Calculated properties

| compound | system | method | remark | result |
|---|---|---|---|---|
| a 6-layer stack of MoS2 in AbA BcB CaC AbA CaC BcB stacking | sites lettered from the bottom, anions in capitals | rev-vdW-DF2 | not checked against measurements | mean electrostatic potential at layer 2's atoms minus layer 1's (from the bottom) -53.1 mV; mean electrostatic potential at layer 3's atoms minus layer 2's (from the bottom) -63.3 mV; mean electrostatic potential at layer 4's atoms minus layer 3's (from the bottom) -61.6 mV; mean electrostatic potential at layer 5's atoms minus layer 4's (from the bottom) 61.5 mV; mean electrostatic potential at layer 6's atoms minus layer 5's (from the bottom) 53.1 mV |
| 6-layer stack of BN in Ab Ca Ab Bc Ca Ab stacking | sites lettered from the bottom, anions in capitals | r2SCAN+rVV10 | not checked against measurements | mean electrostatic potential at layer 2's atoms minus layer 1's (from the bottom) -90.3 mV; electron transfer upward from layer 1 to layer 2 2.99 ×10¹² cm⁻²; mean electrostatic potential at layer 3's atoms minus layer 2's (from the bottom) 123.1 mV; electron transfer upward from layer 2 to layer 3 -3.27 ×10¹² cm⁻²; mean electrostatic potential at layer 4's atoms minus layer 3's (from the bottom) 125.2 mV; electron transfer upward from layer 3 to layer 4 -3.23 ×10¹² cm⁻² |
| 6L WS2 stack with AbA BcB CaC BcB CaC AbA stacking | sites lettered from the bottom, anions in capitals | optB86b-vdW | not checked against measurements | mean electrostatic potential at layer 2's atoms minus layer 1's (from the bottom) -49.6 mV; mean electrostatic potential at layer 3's atoms minus layer 2's (from the bottom) -56.7 mV; mean electrostatic potential at layer 4's atoms minus layer 3's (from the bottom) 56.5 mV; mean electrostatic potential at layer 5's atoms minus layer 4's (from the bottom) -57.4 mV; mean electrostatic potential at layer 6's atoms minus layer 5's (from the bottom) -64.3 mV |